Calculated properties

DFT (r2SCAN) predicts that Ta6Ni16Si7 G phase has a mass per unit volume of 10.67 g/cm^3, an E_compound − E_competing phases of -72 meV per atom, a cohesive energy E_c of 5.97 eV/atom and a Fermi-level density of states of 0.59 per eV per atom.
hybrid DFT (HSE06) predicts that Ba2 Bi1 I1 (space group R-3m) has a ΔE_f of -1.5 eV/atom.